## Y4Hf3Zr3O18 (Cm), at 2.5 GPa
GW (G0W0 from r2SCAN) results
computed band gap: 4.48 eV

## AlKTe2 (P4_2/m, no. 84), +3% biaxial strain in the (001) plane, other dimensions held
r2SCAN results
electron effective mass: 0.76 electron masses

## Ga3Al3Zn2Fe (P-62m, no. 189)
PBEsol results
density of states within about 0.2 eV of the Fermi level: 0.454 states/eV per atom

## Sc2ZnGeN4 (I-42m, no. 121)
PBEsol results
elastic Debye temperature: 464.8 K

## In2Ti6N (P-3m1, no. 164)
SOGGA results
formation energy: -0.66 eV per atom

## Ge2SSe3, two-dimensional crystal
HSE03 results
computed smallest direct gap: 0.630 eV

## CaF2 (P6_3/mmc, no. 194)
AM05 results
computed band gap: 5.98 eV
measured: CaF2 (Fm-3m): band gap = 11.8 eV (indirect)

## Ga2O3 (Cmcm), on the lattice of Al2O3
PBEsol results
electron effective mass: 0.25 electron masses
measured: unstrained Ga2O3 (β, C2/m): electron mass = 0.28 m_e

## Ga2HgRhSr (P4/mmm, no. 123), on the lattice of SrCoHgGa2
PBEsol results
reflectance at 589 nm: 43.47 %
refractive index at 589 nm: 3.250
extinction coefficient at 589 nm: 2.221
refractive index at 193 nm: 1.149
extinction coefficient at 193 nm: 1.865

## C18H4Cl4P4S4 (P-1, no. 2)
HSE06+D3 results
volume: 16.0 Å³ per atom

## RuCo2PtRh2Al6 (Pmm2)
HSE06 results
computed band gap: 0.00 eV

## Ag3Co (Pm-3m, no. 221)
EAM (force field) results
longitudinal speed of sound in a polycrystal: 4.304 km/s
transverse speed of sound in a polycrystal: 2.141 km/s
elastic Debye temperature: 286.1 K

## In3Ga3PAs5 (R3), +1% uniaxial strain along [0001]
PBEsol results
volume: 25.1 Å³ per atom

## CoPd4In3 (P2/m)
HSE06 results
magnetic moment: 0.00 μB per atom

## Al3PtTi2 (P6_3/mmc, no. 194)
PET-OMat-S (machine-learned potential) results
volume: 15.8 Å³ per atom

## BiInK2I6 (R3, no. 146)
PBEsol results
volume: 45.3 Å³ per atom

## C5H3BrN2O2 (P1, no. 1), at 4 GPa
rVV10 results
onset of strong absorption (10 per μm): 1.903 eV
reflectance at 589 nm: 23.31 %
refractive index at 589 nm: 2.591
extinction coefficient at 589 nm: 0.787
refractive index at 193 nm: 1.240
extinction coefficient at 193 nm: 0.847

## Cs6O2ClBr (Cmmm, no. 65)
MACE-MPA-0 (machine-learned potential) results
lowest optical phonon at the zone centre (negative if imaginary): -45.82 cm⁻¹

## Sc6C3N2 (R-3m)
PBEsol results
elastic constant C44: 69.06 GPa
Poisson's ratio (Hill average): 0.341
longitudinal speed of sound in a polycrystal: 7.379 km/s
transverse speed of sound in a polycrystal: 3.621 km/s
elastic Debye temperature: 491.9 K

## Cu6LuO8 (Fm-3m, no. 225)
HSE06 results
computed band gap: 0.00 eV

## HfPdSb (P-62m), +0.5% biaxial strain in the (0001) plane
r2SCAN results
strain normal to the (0001) plane: -0.614 %

## CeCuHf2N4 (Cmcm)
MACE-MPA-0 (machine-learned potential) results
volume: 12.2 Å³ per atom

## MnTaSe5 (P2_1/m, no. 11), +1.5% uniaxial strain along [010]
rVV10 results
remark: not the ground state
magnetic moment: 0.52 μB per atom

## BaIn2O4 (P21/m), +1.6% biaxial strain in the (100) plane
r2SCAN results
remark: doubtful
hole mass (harmonic mean over directions): 1.837 m_e